DFT results

| Compound | Case | Theory | Remark | Result |
|---|---|---|---|---|
| the reaction COH* → CO* + H* on Al-terminated Al3Ta(110) | - | harmonic transition-state theory on RPBE//rev-vdW-DF2 | a lower minimum than the products' lies just after the saddle | log10(k_rev/s⁻¹) at 300 °C, per site at unit coverages 0.3 |
| MoO2Cl2* + SiI3* → MoO2Cl* + SiClI3* on tetragonal MoSi2(112) (Si termination) | - | harmonic transition-state theory on r2SCAN+rVV10//rev-vdW-DF2 | the same calculation in rev-vdW-DF2 missed its lab check on barriers; the surface itself rearranges; an adsorbate has partly split; close to its periodic image, so may depend on the cell's size; only an estimate, as no saddle converged | log10(k_rev/s⁻¹) at 300 °C, per site at unit coverages -5.4 |
| surface reaction SiI3OC(CH3)(CHC(CH3)(O))(ads) → acac(ads) + SiI3(ads) on CoSi2(111) with Si termination | acac: acetylacetonate | harmonic transition-state theory on r2SCAN+rVV10//rev-vdW-DF2 | the same calculation in rev-vdW-DF2 missed its lab check on barriers; only an estimate, as no saddle converged | log10(k_rev/s⁻¹) at 300 °C, per site at unit coverages -0.7; log10 of the probability of reaction per surface impingement from the gas at 300 °C 0.0 |
| elementary step SiH2I2* + * → SiH2I* + I* on Mo(110) | - | harmonic transition-state theory on r2SCAN+rVV10//rev-vdW-DF2 | the same calculation in rev-vdW-DF2 missed its lab check on barriers; it probably has a faster way to split; no saddle, as the path falls straight to the products; a reactant or product has no intact minimum; further bonds break past the saddle | log10(k_rev/s⁻¹) at 300 °C, per site at unit coverages 9.0 |
| reaction SiClN(CH3)2* → N(CH3)2* + SiCl* on Si-terminated MnP-type RhSi(011) (axes b < a < c) | - | harmonic transition-state theory on RPBE//rev-vdW-DF2 | a lower minimum than the products' lies just after the saddle | log10(k_rev/s⁻¹) at 300 °C, per site at unit coverages 9.7 |
| reaction Ru(dmbd)(CO)3* + O* → Ru(dmbd)(CO)2* + CO2* on Ru(0001) | dmbd: 2,3-dimethylbutadiene | harmonic transition-state theory on r2SCAN+rVV10//rev-vdW-DF2 | the same calculation in rev-vdW-DF2 missed its lab check on barriers; only an estimate, as no saddle converged | log10(k_rev/s⁻¹) at 300 °C, per site at unit coverages 4.9 |
| cyclo[CH(SiI2)CHCHCHCH](ads) → C5H5(ads) + SiI2(ads) over Si-terminated NbSi2 (10-12) | - | harmonic transition-state theory on rev-vdW-DF2 | this method missed its lab check on barriers; the surface itself rearranges; further bonds break past the saddle | log10(k_rev/s⁻¹) at 300 °C, per site at unit coverages 6.6 |
| step in which adsorbed AlH(CH3)2Cl and adsorbed Ir(CO)3 react to give adsorbed Al(CH3)2Cl and adsorbed IrH(CO)3 on Al/Ir-terminated IrAl(110) | - | harmonic transition-state theory on r2SCAN+rVV10//rev-vdW-DF2 | the same calculation in rev-vdW-DF2 missed its lab check on barriers | log10(k_rev/s⁻¹) at 300 °C, per site at unit coverages 7.7 |